First-principles data

With GGA-PBE, we obtain for the BeCu (100) surface (Pm-3m) a surface energy of 1.91 J/m2. With GGA-PBEsol, we obtain for V4MgC4 (I4/m) a density of 5.04 g/cm³ and a states at Fermi level of 0.41 per eV per atom. With r2SCAN linear response, Monte Carlo, we obtain for Ga3MnLa (I-4m2) (transition: Curie) a Curie temperature by linear response of 705 K. Calculations on MgGa2Te4 (R-3m) with HSE06 with spin-orbit coupling yield a calculated band gap of 0.33 eV. Calculations on NiAmBN (P4/nmm) with r²SCAN yield a volume of 12.0 Å³/atom. With r2SCAN+rVV10, we obtain for V2CrMg2O6 (C2) a largest atomic moment of 2.34 μB, a magnetisation of 0.22 T and a lead of parallel spins over the best other order of -94.1 meV per magnetic atom. Calculations on Ta2I7Br (Cm) with r2SCAN+rVV10 yield a formation energy of -0.58 eV/atom. With r²SCAN, we obtain for CaBeCO3F2 (Pm) (no spin) a density of 2.68 g/cm³ and a cohesive energy of 5.83 eV/atom.